DFT results

When an AlNOZn(010) slab (#26) is calculated with r2SCAN+rVV10, the semilocal electron affinity is 3.65 eV and the semilocal ionisation energy is 6.19 eV.
We ran r2SCAN on the (210) surface of TiTaTc2 (Fm-3m) and found that its work function is 4.01 eV.
When the (100) surface of LiYF4 (I41/a) is calculated with r2SCAN, the surface energy is 0.74 J/m².
When Co2FeSn3 (#51) is calculated with r2SCAN, the largest atomic moment is 2.66 μB, the magnetisation is 0.00 T and the size of the spin polarisation at Fermi level is 0.00 %.
When MgO6Si2V (#15) is calculated with r2SCAN+U, the bulk modulus is 124 GPa.
When As3KO12Zr2 (#167) is calculated with r2SCAN+rVV10, the formation energy is -2.31 eV per atom.
When GeTi (#62) is calculated with r2SCAN+rVV10, the density is 6.33 g/cm³, the energy above competing phases is 30 meV/atom, the cohesive energy is 5.15 eV/atom and the states at Fermi level is 0.21 per eV per atom. Measurements on GeTi (orthorhombic, Pmm2) find a density of 5.86 g/cm³.
We ran r2SCAN+rVV10 on a calcium ferrite-type strontium indium oxide(001) slab and found that its surface energy is 1.42 J/m².
When LaNiB3O7 (Cmme) is calculated with r2SCAN+U, the shear modulus is 123 GPa and the Young's modulus is 308 GPa.
When CaLi3MnN3 (#148) is calculated with r2SCAN, the shear modulus is 71 GPa and the Young's modulus is 171 GPa.
When AlFe6Ge (#166) is calculated with r2SCAN, the largest atomic moment is 2.68 μB, the magnetisation is 1.78 T, the size of the spin polarisation at Fermi level is 62 % and the lead of parallel spins over the best other order is 29 meV per magnetic atom.
When a CsCl-type AlDy(211) slab is calculated with r2SCAN, the surface energy is 1.30 J/m².
We ran r2SCAN on half-Heusler TiPtGe (F-43m) and found that its density is 9.96 g/cm³, its energy above competing phases is -232 meV/atom and its cohesive energy is 5.72 eV/atom.
When ordered Sn0.75Ge0.25Te (#160) is calculated with HSE06 with spin-orbit coupling, the band gap with spin-orbit coupling in HSE06 is 0.18 eV, the spin splitting at the valence edge in HSE06 is 16 meV, the linear coefficient of the valence edge's spin splitting in HSE06 is 0.42 eV Å, the share of Rashba's pattern in the valence edge's spins in HSE06 is 0.00 %, the spin splitting at the conduction edge in HSE06 is 34 meV and the linear coefficient of the conduction edge's spin splitting in HSE06 is 0.94 eV Å.
When PtSbTi6 (#200) is calculated with PBEsol, the density is 7.74 g/cm³, the energy above competing phases is -8 meV/atom and the states at Fermi level is 0.77 per eV per atom.
When BaP2Sn2 (#166) is calculated with r2SCAN+rVV10, the volume is 27.4 Å³ per atom.